Computed values

Within TM, the (001) surface of Zr4Al in I4/m (6.4 Å film) is found to have a N(E) within ~0.2 eV of EF of 1.187 states/eV per atom.